Simulation summary

At the ωB97M-V/SMD//B3LYP-D4 level, the aqueous cleavage of the Ge-Si bond of Ge(SiH3)2(OH)-SiH3 (a cluster model of SiGe) by water (helped by NH3) (3 further explicit waters, etchant at 1 mol/L, associative path) (remark: this method missed its lab check; no saddle was found, so a constrained structure stands in for it) shows a Gibbs free energy of TS2 (Ge–Si bond cleavage) relative to the separated reactants at 25 °C of 120.2 kJ/mol.
At the HSE06 ΔSCF on r2SCAN+rVV10 geometries level, a C atom (bonded to H, N and C; one of 2 alike) of intact adsorbed pyridine on bare (110) face of InP (coverage 0.68 per nm²) (remark: not checked against measurements; less sure, as electrons probably drifted into a level that the hole pulls down) shows a core-level C 1s binding-energy shift relative to C bonded to H, N and C in gaseous pyridine of -0.20 eV.
At the HSE06 on r2SCAN geometries level, an O atom (bonded to 3 In and 1 Zn at 1.96 to 2.31 Å) in amorphous indium-zinc oxide (1:5 In:Zn) (defect-free, quenched sample 3) (remark: such values missed their lab check; a learned potential made the glass) shows a C_Q(¹⁷O) of 1.78 MHz.
According to r2SCAN+rVV10, the reaction Hf-O + NH3 → Hf-NH2 + H-O of one molecule with one Hf-O bond in HfAl2O5 in the amorphous state (at one 3.89 Å bond picked for a low transition state, with the attacked Hf bonded to 6 O, and the leaving O to 1 Al and 2 Hf at angles of 64°, 67° and 134° to the bond) (remark: this method missed its lab check on reaction energies; a learned potential made the glass; other bonds change too; the search is unsure in glasses with a metal; the attacked bond doesn't fully break; counted from a lower form of the glass) has a reaction free energy ΔG (T = 25 °C, p = 1 bar for each gas) of 0.14 eV, a reaction free energy ΔG (T = 400 °C, p = 1 bar for each gas) of 0.80 eV and a reaction free energy ΔG (T = 900 °C, p = 1 bar for each gas) of 1.63 eV.
According to PBE0-D3(BJ)/SMD//B3LYP-D4, the Si-O acid hydrolysis step in wet etching of Al silicate with aqueous H3O⁺ (cluster model SiF3-OAl(OH)2(H2O)) (3 further explicit waters, etchant at 1 mol/L, associative path) (remark: this method missed its lab check; includes the metal's uptake of water; the metal may hold too few waters; forms with a further bridge, which can be much lower, were left out) has a ΔG of the product complex vs. separated reactants (25 °C) of 4.9 kJ/mol.
According to HSE06 ΔSCF on r2SCAN+rVV10 geometries, a surface Ti atom (bonded to F and 4 O, and to O of the adsorbate; 1.8 Å below the adsorbate-free surface's top heavy atom) beside reacted MoO2Cl2 (turned into Cl2FMoO2 (with F from the slab, on F and Ti)) on fluorinated anatase TiO2(101) surface holding 5.2 bridging and 5.2 terminal F per nm² (coverage 0.86 per nm²) (remark: its lab check passed, but had no case like this; other products may be lower; less sure, as electrons probably drifted into a level that the hole pulls down; less sure for a transition metal in a compound) has a XPS chemical shift of Ti 2p3/2 from the substrate component of 0.28 eV.
At the PBEsol level, the band of the Si-O stretch of OH bonded to Si (mixed with the motion of the slab's own bonds; the lower in wavenumber of 2 such; one mode per cell) at the reacting site before the step O-H* + O-HfI3* → (O)2HfI2* + HI (earlier: HfI4 binds at O-H and loses I as HI) on a-SiO2 surface at a coverage of 4.1 OH/nm² (1.5 nm² cell) (remark: not checked against measurements; one small patch, and a learned potential made the glass; rough, from few k-points) shows an infrared intensity per cell, sum of the two in-plane polarizations of 170 km/mol.
According to r²SCAN, a Si dangling bond (backed by three C) with As in place of the Si near the interface of nitrided SiO2 on the polar faces of 4H-SiC (0.7 Å into the 4H-SiC from interface 1, the Si face, (0001), of 4H-SiC against nitrided SiO2) (remark: one site in one model; one charge is only metastable; the same calculation in HSE06 missed its lab check) has an E_t − E_v (+1/0), 4H-SiC of -0.17 eV.
At the r2SCAN on HSE06 geometries level, osmium substituting for silicon in 4H-carborundum in P63mc, hexagonal (4H polytype, charge +2, spin 1, on the quasi-cubic site of Si, about C3v symmetry, nucleus: C with 4 Si at 1.88 to 1.92 Å, 3.1 Å from the atom with the most spin) (remark: in a test radical the isotropic part was over 25% off the all-electron value) shows an isotropic ¹³C hyperfine coupling constant of -2.05 MHz and an anisotropic ¹³C HFC A_aniso (A∥ = A_iso + 2A_aniso) of 0.39 MHz.
At the r2SCAN+rVV10//rev-vdW-DF2 level, SiIOC(CH3)(CHC(CH3)(O))(a) → SiOC(CH3)(CHC(CH3)(O))(a) + I(a) over NiSi(010) (Ni/Si-terminated, axes b < a < c) (remark: the same calculation in rev-vdW-DF2 missed its lab check; the saddle has no imaginary mode on a rigid slab) shows an activation energy (E_a) relative to the adsorbed reactant state of 0.80 eV.
At the HSE06 on r2SCAN geometries level, a Zn atom (with a share of the trapped electrons; neighbours O at 1.99, 2.00 and 2.02 Å; nearest metal Ga at 2.44 Å; 1.86 Å from the defect) at an O vacancy with one H 3.4 Å away (charge -1; as H on metal; the missing O was bonded to 3 In and 1 Ga; the metals nearest to the vacant site are Ga at 1.5 Å, Zn at 1.9 Å, Ga at 2.2 Å, Zn at 3.2 Å and Ga at 3.3 Å) in InGaZnO4 in the amorphous state (remark: such values missed their lab check; a learned potential made the glass; metals trap two of the electrons, and in HSE06 such forms are almost never as stable as charge +1) shows a ⁶⁷Zn quadrupole coupling constant (C_Q) of -19.9 MHz and an electric-field-gradient (EFG) asymmetry η of 0.44.
At the RPBE level, the Bi_5 cluster on W(110) with a 1/2 ML (2×1) O overlayer in threefold hollows (lowest form found, unreacted with the surface) (remark: the same calculation in r2SCAN+rVV10 missed its lab check; a larger cell may hold a lower, longer shape; a cluster changed between flat and heaped in this method; the flat form isn't level) shows a dissociation energy for loss of one atom as an isolated adatom of -0.09 eV.
According to optB88-vdW//rev-vdW-DF2, the reaction Ir(CH2CH)(acac)* → Ir(acac)* + CH2CH* on Ir(100) (acac: acetylacetonate) (remark: this method puts whole depositions too far uphill) has an energy of reaction with all species adsorbed separately of -0.19 eV.
According to ωB97M-V/C-PCM//B3LYP-D4, the aqueous cleavage of the Ge-O bond of GeF3-OSi(OH)3 (a cluster model of a silicate of Ge) by HF with H3O⁺ (3 further explicit waters, etchant at 1 mol/L, its parts already together, associative path) (remark: this method missed its lab check; the change with temperature is unreliable) has a log10(k_Eyring/s⁻¹) per bond at 80 °C with 1 mol/L pre-associated etchant of 6.5.
At the HSE06 level, an aluminum vacancy adjacent to sulfur substituting for nitrogen in w-aluminium nitride (charge -1, spin 1/2, about C1 symmetry, nucleus: Al with 3 N at 1.86 to 1.88 Å and 1 S at 2.23 Å, 5.16 Å from the atom with the most spin) shows a quadrupole coupling constant C_Q(²⁷Al) of 8.07 MHz, an EFG asymmetry (V_xx − V_yy)/V_zz of 0.31, an atomic spin population (Voronoi partitioning) of 0.009 electrons, an atomic p spin population ρ_p (PAW sphere) of 0.003 electrons and an atomic d spin population ρ_d (PAW sphere) of 0.001 electrons.
At the r2SCAN+rVV10//rev-vdW-DF2 level, the reaction HCHO* → CH2* + O* on Ru(0001) precovered with 2.0 CH2CHCHCH2 per nm² (1.02 nm² cell) (remark: the same calculation in rev-vdW-DF2 missed its lab check on clean surfaces' barriers; any barrier to entering the layer is left out) shows an apparent activation energy relative to the gas-phase reactant of -0.69 eV.
At the r²SCAN level, cation-codoped polar orthorhombic HfO2 containing Y (12.5% of cation sites) and W (6.25% of cation sites) (stress-free, one quasi-random Hf26Y4W2O64 cell, single domain, axis 1 the long one and 3 along the polarization as counted from fluorite) (remark: not checked against measurements) shows an elastic modulus C11 of 302 GPa, an elastic modulus C22 of 368 GPa, an elastic modulus C33 of 371 GPa, an elastic modulus C23 of 120 GPa, an elastic modulus C13 of 87 GPa and an elastic modulus C12 of 114 GPa.
At the HSE06+D3(BJ)//r2SCAN+rVV10 level, an adsorbed B monomer on ML 1T-HfS2 (remark: not checked against measurements; the program warned about an electronic state; may depend on the cell and k-mesh) shows an E_b of the adatom relative to the free atom (negative = bound) of -3.020 eV.
According to HSE06, interstitial cobalt in rhombohedral barium metatitanate in R3m, rhombohedral (with the pure elements as reservoirs) (remark: a lower state may be missing; a hybrid suits this metal reservoir poorly; not checked against measurements) has a midgap formation energy of 1.44 eV, a lowest-formation-energy charge state at midgap of 2 e, an E_f(q = +3, E_F = E_VBM) of -4.55 eV, an E_f(q = +2, E_F = E_VBM) of -2.72 eV, an E_f(q = +1, E_F = E_VBM) of 0.42 eV and an E_f(q = -1, E_F = E_VBM) of 7.64 eV.
According to r2SCAN+rVV10, a ferroelectric Pca2_1 Hf0.5Zr0.5O2(001) film sandwiched between O-terminated RuO2(100) electrodes under short-circuit conditions (8 cation planes thick, ordered alloy, rutile RuO2 strained to fit the film, abrupt single-domain model, polarization counted from cubic fluorite, with 1/2 O removed and 1/2 F added for each outermost cation at its top interface, polarized toward the top interface, at the interface that the polarization points toward) (remark: not checked against measurements; an electrode reconstructed; the film reconstructed here) has an area-normalised count of contacts from film hafnium to electrode ruthenium of 5.0 per nm², a closest Hf(film)···Ru(electrode) contact of 2.66 Å, an interatomic distance averaged over Hf(film)···Ru(electrode) contacts of 3.10 Å, an area-normalised count of contacts from film zirconium to electrode ruthenium of 7.6 per nm², a closest Zr(film)···Ru(electrode) contact of 2.79 Å and an interatomic distance averaged over Zr(film)···Ru(electrode) contacts of 3.26 Å.
At the LAK on r2SCAN geometries level, an O atom (bonded to 3 Ga; 3.45 Å from the defect) at an O vacancy (charge 0; the missing O was bonded to 3 Ga; nearest metals Ga at 1.5 Å, In at 2.2 Å, Ga at 2.8 Å, Ga at 2.9 Å and Ga at 3.4 Å) in amorphous indium-gallium oxide (1:2 In:Ga) (remark: such values missed their lab check; a learned potential made the glass) shows a C_Q(¹⁷O) of 5.07 MHz.
According to r²SCAN, a Ga atom (bonded to 4 O; 3.29 Å from the defect) at interstitial H (charge -1; as H on metal; nearest metals Ga at 1.6 Å, Ga at 2.8 Å, Ga at 2.9 Å, Ga at 3.0 Å and Ga at 3.2 Å) in Ga2O3 in the amorphous state (remark: such values missed their lab check; a learned potential made the glass; usually not the lowest form at this charge) has a ⁷¹Ga C_Q of 22.2 MHz and an electric-field-gradient (EFG) asymmetry η of 0.68.
At the PBEsol ΔSCF on r2SCAN geometries level, interstitial copper adjacent to aluminum substituting for hafnium in monoclinic hafnium(IV) oxide in P21/c, monoclinic (charge -2, atom: O with 1 Al at 1.87 Å, 1 Cu at 2.01 Å and 2 Hf at 2.13 to 2.16 Å, 1.9 Å from the defect) (remark: such values missed their lab check) shows an O 1s XPS chemical shift vs. the equivalent site in the defect-free crystal of -0.52 eV and an O 1s XPS chemical shift vs. the mean of all oxygen sites in the defect-free crystal of -0.76 eV.
According to LC-ωPBE-D3(BJ)/SMD//B3LYP-D4, the Sn-O hydrolysis step in acidic wet etching of SnO2 (modeled by the SnF3-OSn(OH)3 cluster) with aqueous H3O⁺ (3 further explicit waters, etchant at 1 mol/L, hydrolysis) (remark: this method missed its lab check; the metal has fewer neighbors than in many solids, so may react far more easily than its film; the metal may hold too few waters; ωB97M-V's barriers on metals are below measured ones; forms with a further bridge, which can be much lower, were left out) has a ΔG‡(25 °C, largest rise from reactants or any earlier minimum) of 65.5 kJ/mol and a log10 of the per-bond transition state theory rate in s⁻¹ at 25 °C in 1 M etchant of 1.3.
At the HSE06 level, interstitial O near the a-HfO2/a-In2O3 interface (3.4 Å into the amorphous HfO2 from interface 2, bonded to 3 Hf + 1 O at charge 0, bonded to 3 Hf at charge -2) (remark: one site in one model; this method missed its lab check) shows a Fermi-contact term A_iso for O-17, atom of highest spin density, q = -1 of -55.0 MHz.
At the HSE06 level, Hf on Al's site next to a vacancy of Al in α-Al2O3 in R-3c (in its lowest form at each charge) (remark: the supercell may bias an open shell's anisotropy; not checked against measurements) shows a linear strain dependence of the formation energy under in-plane biaxial tension on (001), defect charge -1, Fermi level pinned at the valence band edge of -301 meV/%, a minimum ∂E_form/∂ε over orientations, uniaxial tension along [100] with lateral relaxation, charge state -1, Fermi level at E_v of -139 meV/% and a maximum strain derivative of the defect formation energy over orientations, uniaxial tension along [100], charge state -1, Fermi level at the VBM of -44 meV/%.
According to HSE06//r2SCAN+rVV10, the reaction HI(g) → I(surface) + 1/2 H2(g) on initially clean Ge(100)-p(2×2) with buckled dimers after adsorption of 12.5 I atoms per nm² (1.28 nm² cell) (remark: r2SCAN+rVV10 missed its lab check on metals; a lower structure may exist; a rebuilt layer, which a real surface needn't reach) has a mean energy change of the reaction on going from zero to this coverage of -0.66 eV.
According to RPBE on rescaled r2SCAN geometries, the substitutional-interstitial Ni-C pair (Ni on the Mo site) in molybdenum in Im-3m, cubic (108-site supercell) (remark: not checked against measurements; the interaction reaches far, so further shells and periodic images may matter; only an order of magnitude, with no vibrational entropy) has a log₁₀ K_pair at 100 °C (dilute-limit equilibrium ratio of pair concentration to the product of isolated-solute concentrations, all per host atom) of 13.4 and a log₁₀ K_pair at 400 °C (dilute-limit equilibrium ratio of pair concentration to the product of isolated-solute concentrations, all per host atom) of 7.6.
At the HSE06 level, rhodium substituting for zinc in wurtzite zinc monoxide in P63mc, hexagonal (charge +2, spin 1/2, about Cs symmetry, nucleus: Zn with 4 O at 1.94 to 2.06 Å, 3.42 Å from the atom with the most spin, mean of 2 alike) shows a ⁶⁷Zn quadrupolar coupling constant C_Q of 21.9 MHz, an EFG asymmetry (V_xx − V_yy)/V_zz of 0.08, an atomic spin population (Voronoi partitioning) of 0.004 electrons, a s-projected spin magnetization within the atom's PAW sphere of 0.001 electrons, an atomic p spin population ρ_p (PAW sphere) of 0.002 electrons and an atomic d spin population ρ_d (PAW sphere) of 0.003 electrons.
At the binary-encounter-Bethe (BEB) theory on G0W0 levels//ωB97X-D3(BJ) level, gaseous PH(NEtMe)2 (name: bis(ethylmethylamino)phosphine) (remark: not checked against measurements) shows a σ_ion (total, electron impact, 10 eV) of 0.602 Å², a σ_ion (total, electron impact, 12 eV) of 1.60 Å², a σ_ion (total, electron impact, 15 eV) of 4.16 Å², a σ_ion (total, electron impact, 20 eV) of 10.1 Å², a σ_ion (total, electron impact, 30 eV) of 18.9 Å² and a σ_ion (total, electron impact, 50 eV) of 25.8 Å².
According to PBEsol, the Si-site vacancy at the Si-terminated surface of the ThSi2-type LaSi2(101) slab (top atoms shifted to the lowest form found in the cut's own cell) (remark: not checked against measurements; this form of the face wouldn't be stable in equilibrium) has an effective formation energy (stoichiometric bulk reference, 300 °C) of 0.27 eV.
At the r²SCAN level, potassium diffusion via vacancies in trimolybdenum silicide in Pm-3n, cubic (on Mo's site, paired with a vacancy of Mo) (remark: not checked against measurements) shows a vacancy–solute binding energy, positive for attraction of 2.37 eV.